Calculated properties

* Ni2CoIn3 in Cmmm: r2SCAN+rVV10 energy of formation -0.09 eV/atom
* BiGeSeTe2 in C2: r2SCAN+D3(BJ) energy of formation -0.24 eV/atom
* AuTe2Y in R3m: vdW-DF2 energy of formation -0.82 eV/atom
* IrO8W3 in Immm: TPSS (remark: doubtful: it includes the strain energy of another functional's geometry) energy of formation -1.53 eV/atom
* Cs2PdH6 in Fm-3m: r2SCAN+SOC (remark: doubtful: it includes the strain energy of another functional's geometry) energy of formation -0.29 eV/atom
* F4H2KTl in I422: RPA@r2SCAN energy of formation -2.04 eV/atom
* AlAs2In3P2 in Cmm2: LDA energy of formation -0.29 eV/atom
* AuPdTi6 in Pm-3: r²SCAN energy of formation -0.37 eV/atom
* Hf3Pt2 in P-3m1: HSE energy of formation -0.79 eV/atom
* CoFeNbSi in F-43m: GGA-PBEsol energy of formation -0.45 eV/atom
* Al2Ga4InP4Sb3 in Cm: r²SCAN energy of formation -0.37 eV/atom
* CaPt2SnV in I-4m2: r²SCAN energy of formation -0.61 eV/atom
* BLiMgN2 in I-4m2: RPA@r2SCAN energy of formation -1.04 eV/atom
* BiBrCaSr in R3m: GGA-PBEsol energy of formation -1.37 eV/atom
* AgInSe3Zr in P21/m: SCAN+rVV10 energy of formation -0.86 eV/atom
* SnGeSe3 in R-3: rVV10 energy of formation -0.17 eV/atom